DFT results

r2SCAN run on amorphous O-Zr-Si (16.7 at.% Zr and 16.7 at.% Si, balance O), Ge-for-Si substitution (Ge(Si)), site-averaged, EF at the VBM, chemical potentials referenced to elemental Ge and Si (remark: the same calculation in HSE06 failed its lab check; a learned potential made the glass) finished: formation energy (charge +1) = 3.58 eV, formation energy (charge 0) = 3.68 eV, formation energy (charge -1) = 7.79 eV, formation energy (charge -2) = 10.37 eV